First-principles data

1. LaSnN (space group P4/nmm): HSE06 hybrid DFT E$_f$ -0.61 eV per atom
2. TiSnPtSe$_6$ (space group No. 149): optB88-vdW E$_f$ -0.55 eV per atom